Within DFT (PBEsol), Hf2TiN3 (space group I4/mmm) is found to have a DOS within ~0.4 eV of EF of 0.351 states/eV per atom.
Within r2SCAN meta-GGA, Zr2CN (space group P4/mmm) is found to have a lattice constant a of 3.288 Å and a lattice constant c of 4.645 Å.
A neutral tungsten vacancy (V_W) in WMoS2Se2 (space group P3m1) (simulation box of 24 atoms) was studied in PBE+D3(BJ) (remark: doubtful: the moment doesn't fit the electron count, so bands are partly filled on this k-mesh), where its net spin magnetisation per cell equals 0.629 μB and its maximum atom-resolved spin moment equals 0.114 μB.
Within r2SCAN meta-GGA, a neutral B interstitial in InC (space group Fm-3m) (32-atom cell, In-rich) is found to have an E_f of -0.35 eV.